First-principles data

* SrMgZnSb<sub>2</sub>O<sub>8</sub> in No. 143: sX-LDA (remark: doubtful: it includes the strain energy of another functional's geometry) E<sub>mix</sub> (ref. SrMg<sub>2</sub>Sb<sub>2</sub>O<sub>8</sub> and SrZn<sub>2</sub>Sb<sub>2</sub>O<sub>8</sub>, both P-3) -0.176 meV/atom